First-principles data

Compound	Space group	Case	Method	Result
MgGeP$_2$O$_8$	No. 12	uniaxial strain ∥ [001]: -2%	HSE06+BSE	exciton binding energy (lowest direct state) 0.806 eV; n(589 nm) with excitonic effects 1.789
CsAgF$_2$	No. 166	lattice parameters set to RbAgF$_2$ values	HSE06+BSE	exciton binding energy (lowest direct state) 2.715 eV; E$_X$ (lowest bright state) 3.671 eV; n(589 nm) with excitonic effects 1.782